| Compound | Space group | System | Functional | Remark | Result |
|---|---|---|---|---|---|
| Cu$_2$AlBSe$_4$(100) | I$\bar{4}$, #82 | 8.1 Å slab | HSE | doubtful: the cells may differ in a second way, such as a distortion that only some of them made, so their differences needn't come from the stated change | calculated smallest direct gap 2.599 eV |
| Ti2C | I41/amd | Zn substituting for Ti, 1 in 16 | r²SCAN | doubtful: it includes the strain energy of another functional's geometry | substitution energy 2.4 eV |